Calculated properties

PdNb2Se6 [C2/m], Sb substituting for Se (site 2 of 3), 1 in 30 by r2SCAN+D3(BJ) → DOS near E<sub>F</sub> (about ±0.4 eV) 0.240 states/eV per atom